Calculated properties

Compound, Symmetry, Functional, Result, experiment
scheelite-type lutetium lithium fluoride, -, r2SCAN+rVV10, crystallographic density Dx 6.33 g cm⁻³; energy above the convex hull of competing phases -11 meV/atom; energy of cohesion 5.67 eV/atom, "density 6.186 g/cm³ (scheelite, 300 K)"
CaNi4Mn3O8, R-3m, r²SCAN, net spin moment 0.3 μ_B/atom, -
TiRuP2, P21/m, r2SCAN+rVV10, net spin moment 0.0 μ_B/atom, -
MnRh, Pbcm, GGA-PBE, E_f -0.1 eV/atom, -